ThCo2P2 (space group I4/mmm) / r²SCAN / density 9.04 g/cc / energy above the lowest-energy combination of other phases 32 meV/atom / energy of cohesion 5.44 eV atom⁻¹ / total DOS at the Fermi energy 0.32 per eV per atom
KRh2ZnAs (potassium rhodium zinc arsenide) (space group I4/mmm, #139) / r2SCAN+rVV10 / density 6.65 g/cc / energy of cohesion 3.95 eV atom⁻¹ / total DOS at the Fermi energy 0.62 per eV per atom